DFT results

Task: estimate the PBE+U result for Na$_{2}$NiSe$_{2}$O$_{6}$ (space group R-3m).
Answer: net magnetic moment 0.00 μB/atom